DFT results

Cu2HfI6 (space group P-3) was studied in r2SCAN+D4, where its calculated Eg (direct) equals 1.63 eV.
RbGa2Al5O2N6 (space group Cmc21) was studied in HSE06 hybrid DFT, where its calculated Eg (direct) equals 4.06 eV.
ReTeSeCl4 (space group I-4) was studied in HSE06+D3, where its calculated Eg (direct) equals 3.25 eV, its calculated Eg^SOC equals 2.96 eV, its ρ_calc equals 4.76 g cm⁻³ and its formation energy ΔEcp relative to the most competing phases equals -10 meV atom⁻¹.
Within HSE06 hybrid DFT, CsLi2NdAs2 (space group P-3m1) (remark: 4f levels left out) is found to have a calculated Eg (direct) of 1.38 eV and a calculated Eg^SOC of 1.12 eV.
Mg3V2O5 (space group C2/m) was studied in r2SCANh, where its calculated Eg (direct) equals 3.31 eV and its ρ_calc equals 4.45 g cm⁻³.
Within r2SCAN+rVV10, La4As3H3 (space group I-43d) is found to have a calculated Eg (direct) of 0.43 eV.
Al2SbAs (space group Pmm2) was studied in r2SCAN+rVV10, where its calculated Eg (direct) equals 0.89 eV.
Within HSE06 hybrid DFT, KBa2NiCl3 (space group P4/mmm) is found to have a calculated Eg (direct) of 1.09 eV and a calculated Eg^SOC of 1.09 eV.